K2CoBr4 (P21/m, #11) by DFT-r2SCAN => largest local moment 2.49 Bohr magnetons, μ0M 0.00 T, FM stabilisation energy against the most favourable competing order 0.0 meV per magnetic atom
Cs2MnSnTe4 (Fddd) by r2SCAN+rVV10 => largest local moment 4.37 Bohr magnetons, μ0M 0.00 T, FM stabilisation energy against the most favourable competing order -6 meV per magnetic atom
Ca2CoSiO6 (P21/c, #14) by r2SCAN+U => largest local moment 1.05 Bohr magnetons, μ0M 0.00 T, FM stabilisation energy against the most favourable competing order -2 meV per magnetic atom
CrSeCl (R3m, #160) by DFT-r2SCAN => largest local moment 2.97 Bohr magnetons, μ0M 0.00 T, FM stabilisation energy against the most favourable competing order -2 meV per magnetic atom
NaLu2RuO6 (P21/c, #14) by DFT-r2SCAN => largest local moment 1.58 Bohr magnetons, μ0M 0.00 T, FM stabilisation energy against the most favourable competing order -14 meV per magnetic atom
Sr2Sc6O3 (I4/mmm, #139) by DFT-r2SCAN => largest local moment 0.60 Bohr magnetons, μ0M 0.00 T, absolute spin polarisation at the Fermi level 0.0 %, FM stabilisation energy against the most favourable competing order -35 meV per magnetic atom
ZrMnB4 (Pbam, #55) by DFT-r2SCAN => largest local moment 1.86 Bohr magnetons, μ0M 0.00 T, absolute spin polarisation at the Fermi level 0.0 %, FM stabilisation energy against the most favourable competing order -8 meV per magnetic atom
LiMn2Ti3O8 (C2/m, #12) by DFT-r2SCAN => largest local moment 4.09 Bohr magnetons, μ0M 0.00 T, FM stabilisation energy against the most favourable competing order -24 meV per magnetic atom